We ran r²SCAN+rVV10 on the 155Gd Mössbauer spectrum of Rb2GdYS4 (P-3m1) and found that its isomer shift against a source in SmPd3 (Gd) is 0.51 mm/s, its quadrupole coupling (Gd) is 1.93 mm/s, its field gradient Vzz (Gd) is 4.39 ×10²¹ V/m² and its field gradient's asymmetry (Gd) is 0.01.
When the Mössbauer signal from 155Gd nuclei in CsGdHgS3 (Cmcm, #63) is calculated with r²SCAN+rVV10, the isomer shift against a source in SmPd3 (Gd) is 0.54 mm/s, the quadrupole coupling (Gd) is 3.06 mm/s, the field gradient Vzz (Gd) is 6.95 ×10²¹ V/m² and the field gradient's asymmetry (Gd) is 0.50.
We ran r2SCAN on the Mössbauer signal from 155Gd nuclei in β-GdH2 and found that its isomer shift against a source in SmPd3 (Gd) is 0.52 mm/s, its quadrupole coupling (Gd) is 0.12 mm/s, its field gradient Vzz (Gd) is 0.28 ×10²¹ V/m² and its field gradient's asymmetry (Gd) is 0.00.
When the Mössbauer signal from 155Gd nuclei in Rb3GdP2S8 (P21, #4) is calculated with r²SCAN+rVV10, the isomer shift against a source in SmPd3 (Gd) is 0.60 mm/s, the quadrupole coupling (Gd) is -4.41 mm/s, the field gradient Vzz (Gd) is -10.0 ×10²¹ V/m² and the field gradient's asymmetry (Gd) is 0.08.
We ran r2SCAN on the 155Gd Mössbauer spectrum of KGdP4O12 (P21) and found that its isomer shift against a source in SmPd3 (Gd) is 0.62 mm/s, its quadrupole coupling (Gd) is 2.08 mm/s, its field gradient Vzz (Gd) is 4.72 ×10²¹ V/m² and its field gradient's asymmetry (Gd) is 0.73.
When the Mössbauer signal from 155Gd nuclei in RbGdP2S6 (P-1, #2) is calculated with r²SCAN+rVV10, the isomer shift against a source in SmPd3 (Gd) is 0.60 mm/s, the quadrupole coupling (Gd) is 4.12 mm/s, the field gradient Vzz (Gd) is 9.36 ×10²¹ V/m² and the field gradient's asymmetry (Gd) is 0.51.
We ran r2SCAN on the 155Gd Mössbauer spectrum of Gd(OH)2Cl (P21/m) and found that its isomer shift against a source in SmPd3 (Gd) is 0.57 mm/s, its quadrupole coupling (Gd) is 6.89 mm/s, its field gradient Vzz (Gd) is 15.6 ×10²¹ V/m² and its field gradient's asymmetry (Gd) is 0.06.
When the Mössbauer signal from 155Gd nuclei in Cs2GdYS4 (P-3m1, #164) is calculated with r²SCAN+rVV10, the isomer shift against a source in SmPd3 (Gd) is 0.51 mm/s, the quadrupole coupling (Gd) is 2.16 mm/s, the field gradient Vzz (Gd) is 4.91 ×10²¹ V/m² and the field gradient's asymmetry (Gd) is 0.01.